First-principles data

CuAu-type InGaAs₂, beryllium substitutional on gallium paired with a tin substitutional on indium, ordered mixed crystal / HSE06 (remark: Be_Ga–Sn_In(0) can rearrange into a lower defect) / pair binding energy (isolated defects minus complex) for Be_Ga⁻¹ + Sn_In⁺¹ -> (Be_Ga–Sn_In)⁰ 0.27 eV